At the r²SCAN-D4//ωB97X-D3(BJ) level, the gas-phase dissociative electron attachment e⁻ + CF2ClI → CF2I⁻ + Cl (remark: not checked against measurements) shows a thermodynamic energy threshold E_thr at 0 K of 0.93 eV.
According to B2GP-PLYP-D3(BJ)//ωB97X-D3(BJ), the gas-phase electron-impact dissociative ionization GaHCl2 + e⁻ → H⁺ + GaCl2 + 2e⁻ (remark: not checked against measurements) has a thermodynamic energy threshold E_thr at 0 K of 16.78 eV.
According to ωB97M-V//ωB97X-D3(BJ), the gas-phase dissociative electron attachment e⁻ + AuCl(PF3) → AuCl⁻ + PF3 (remark: not checked against measurements) has a thermodynamic energy threshold E_thr at 0 K of 0.17 eV.
At the PBE0-D3(BJ)//ωB97X-D3(BJ) level, dissociative ionization of gaseous Ni(CO)2(PH3) to Ni(CO)(PH3)⁺ + CO + 2e⁻ by electron impact (remark: not checked against measurements; the double hybrid and the other functionals disagree) shows a thermodynamic energy threshold E_thr at 0 K of 8.16 eV.
At the PBE0-D3(BJ)//ωB97X-D3(BJ) level, the Cl⁻ + CCl⁺ ion-pair channel of gas-phase CCl2 under electron impact (remark: not checked against measurements) shows a thermodynamic energy threshold E_thr at 0 K of 8.91 eV.
According to B2GP-PLYP-D3(BJ)//ωB97X-D3(BJ), the gas-phase dissociative ionization e⁻ + ZrCl3I → ZrCl2I⁺ + Cl + 2 e⁻ (remark: not checked against measurements) has a thermodynamic energy threshold E_thr at 0 K of 12.56 eV.
At the ωB97M-V//ωB97X-D3(BJ) level, the gas-phase dissociative ionization e⁻ + Ru(allyl)I(CO)2 → Ru(allyl)I(CO) + CO⁺ + 2 e⁻ (remark: not checked against measurements) shows a thermodynamic energy threshold E_thr at 0 K of 15.46 eV.
At the B2GP-PLYP-D3(BJ)//ωB97X-D3(BJ) level, the gas-phase dissociative ionization e⁻ + SiF2(SH) → SiF2⁺ + SH + 2 e⁻ (remark: not checked against measurements) shows a thermodynamic energy threshold E_thr at 0 K of 12.41 eV.
At the PBE0-D3(BJ)//ωB97X-D3(BJ) level, dissociative electron capture by gaseous AgF2 to give AgF + F⁻ (remark: not checked against measurements) shows a thermodynamic energy threshold E_thr at 0 K of -1.17 eV.
At the ωB97M-V//ωB97X-D3(BJ) level, the gas-phase dissociative ionization e⁻ + Ru(allyl)2(CO)2 → Ru(allyl)(CO)2⁺ + allyl + 2 e⁻ (remark: not checked against measurements) shows a thermodynamic energy threshold E_thr at 0 K of 9.62 eV.
According to PBE0-D3(BJ)//ωB97X-D3(BJ), the gas-phase ion-pair formation e⁻ + Hf(MeCp) → Hf⁺ + MeCp⁻ + e⁻ (remark: not checked against measurements; an atom's spin-orbit lowering may be too small) has a thermodynamic energy threshold E_thr at 0 K of 9.24 eV.
At the CCSD(T)//ωB97X-D3(BJ) level, the gas-phase dissociative electron attachment e⁻ + nBuSH → CH3CH2CH2CH2S⁻ + H (parent molecule: 1-butanethiol) (remark: not checked against measurements) shows a thermodynamic energy threshold E_thr at 0 K of 1.71 eV.
At the ωB97M-V//ωB97X-D3(BJ) level, the gas-phase dissociative ionization e⁻ + TiCp2Me → TiCpMe⁺ + Cp + 2 e⁻ (remark: not checked against measurements) shows a thermodynamic energy threshold E_thr at 0 K of 10.11 eV.
According to PBE0-D3(BJ)//ωB97X-D3(BJ), the F⁻ + SiI⁺ ion-pair channel of gas-phase SiFI under electron impact (remark: not checked against measurements) has a thermodynamic energy threshold E_thr at 0 K of 10.04 eV.
At the r²SCAN-D4//ωB97X-D3(BJ) level, the gas-phase ion-pair formation e⁻ + GaMe2(OtBu) → GaMe2⁺ + OtBu⁻ + e⁻ (remark: not checked against measurements) shows a thermodynamic energy threshold E_thr at 0 K of 8.21 eV.
According to ωB97M-V//ωB97X-D3(BJ), gas-phase dissociative attachment (e + SnH2(OH)2 → OH + SnH2(OH)⁻) (remark: not checked against measurements) has a thermodynamic energy threshold E_thr at 0 K of 1.87 eV.
At the r²SCAN-D4//ωB97X-D3(BJ) level, the gas-phase ion-pair formation e⁻ + c-C4H8 → C4H7⁺ (SMILES [CH]1CCC1) + H⁻ + e⁻ (parent molecule: cyclobutane) (remark: not checked against measurements) shows a thermodynamic energy threshold E_thr at 0 K of 10.28 eV.
According to r²SCAN-D4//ωB97X-D3(BJ), the gas-phase ion-pair formation e⁻ + Ta(NtBu)(OH)3 → Ta(NtBu)(OH)2⁺ + OH⁻ + e⁻ (remark: not checked against measurements) has a thermodynamic energy threshold E_thr at 0 K of 10.60 eV.
According to ωB97M-V//ωB97X-D3(BJ), the gas-phase dissociative ionization e⁻ + GaMe(dmae) → Ga(dmae)⁺ + CH3 + 2 e⁻ (dmae: 2-dimethylaminoethoxo) (remark: not checked against measurements) has a thermodynamic energy threshold E_thr at 0 K of 8.62 eV.
According to PBE0-D3(BJ)//ωB97X-D3(BJ), the gas-phase dissociative ionization e⁻ + LaCl3(OH2) → LaCl3⁺ + H2O + 2 e⁻ (remark: not checked against measurements) has a thermodynamic energy threshold E_thr at 0 K of 10.91 eV.
According to ωB97M-V//ωB97X-D3(BJ), the gas-phase ion-pair formation e⁻ + Zr(MeCp)(OMe) → Zr(MeCp)⁺ + OCH3⁻ + e⁻ (remark: not checked against measurements) has a thermodynamic energy threshold E_thr at 0 K of 8.96 eV.
At the ωB97M-V//ωB97X-D3(BJ) level, dissociative electron capture by gaseous NClBr to give NBr + Cl⁻ (remark: not checked against measurements) shows a thermodynamic energy threshold E_thr at 0 K of -1.50 eV.
According to ωB97M-V//ωB97X-D3(BJ), the gas-phase dissociative ionization e⁻ + Mo(NtBu)(NH2) → Mo(NtBu)⁺ + NH2 + 2 e⁻ (remark: not checked against measurements) has a thermodynamic energy threshold E_thr at 0 K of 9.96 eV.
According to CCSD(T)//ωB97X-D3(BJ), the gas-phase ion-pair formation e⁻ + ZnMe(SH) → ZnMe⁺ + SH⁻ + e⁻ (remark: not checked against measurements) has a thermodynamic energy threshold E_thr at 0 K of 8.76 eV.
According to PBE0-D3(BJ)//ωB97X-D3(BJ), the electron-impact fragmentation of Co(SiCl3)(CO) gas into the anion Co(SiCl3)⁻ and the cation CO⁺ (remark: not checked against measurements; a ground state's spin is unsure) has a thermodynamic energy threshold E_thr at 0 K of 13.85 eV.
At the r²SCAN-D4//ωB97X-D3(BJ) level, the gas-phase dissociative ionization e⁻ + CoCl2(NMe3) → CoCl(NMe3) + Cl⁺ + 2 e⁻ (remark: not checked against measurements) shows a thermodynamic energy threshold E_thr at 0 K of 16.81 eV.
At the PBE0-D3(BJ)//ωB97X-D3(BJ) level, the gas-phase ion-pair formation e⁻ + TiCl2(NMe2)2 → TiCl2(NMe2)⁺ + NMe2⁻ + e⁻ (remark: not checked against measurements) shows a thermodynamic energy threshold E_thr at 0 K of 10.25 eV.
According to B2GP-PLYP-D3(BJ)//ωB97X-D3(BJ), the gas-phase electron-impact dissociative ionization CHFClI + e⁻ → H⁺ + CFClI + 2e⁻ (remark: this method's mean absolute error is over its lab check's limit) has a thermodynamic energy threshold E_thr at 0 K of 17.54 eV.
According to PBE0-D3(BJ)//ωB97X-D3(BJ), the gas-phase ion-pair formation e⁻ + SF2Cl → SFCl⁺ + F⁻ + e⁻ (remark: not checked against measurements) has a thermodynamic energy threshold E_thr at 0 K of 8.57 eV.
According to B2GP-PLYP-D3(BJ)//ωB97X-D3(BJ), the gas-phase dissociative ionization e⁻ + Sb(CF3)Cl2 → Sb(CF3)Cl + Cl⁺ + 2 e⁻ (remark: not checked against measurements) has a thermodynamic energy threshold E_thr at 0 K of 16.19 eV.
At the B2GP-PLYP-D3(BJ)//ωB97X-D3(BJ) level, the gas-phase dissociative ionization e⁻ + AlFBr → AlF + Br⁺ + 2 e⁻ (remark: not checked against measurements) shows a thermodynamic energy threshold E_thr at 0 K of 13.91 eV.
According to ωB97M-V//ωB97X-D3(BJ), the H-loss channel forming SiClBr⁻ in DEA to gaseous SiHClBr (remark: not checked against measurements) has a thermodynamic energy threshold E_thr at 0 K of 0.65 eV.